Calculated properties

clean Rh(111) surface, surface Rh atom (bonded to 9 Rh, and to B of the adsorbate; level with the adsorbate-free surface's top heavy atom; one of 2 alike) beside reacted BCl3 (split into BCl2 (on Rh) and Cl (on Rh)), coverage = 1.01/nm2; r2SCAN ΔSCF on r2SCAN+rVV10 geometries (remark: its lab check passed, but had no case like this; other products may be lower); Rh 3d5/2 binding energy (referenced to the Fermi level, calibrated to one measured line) 306.85 eV; Rh 3d5/2 core-level shift with respect to the substrate line -0.37 eV; Rh 3d5/2 core-level shift excluding final-state screening, relative to the same line of the substrate -0.58 eV; ΔBE_final(Rh 3d5/2) vs. substrate peak 0.21 eV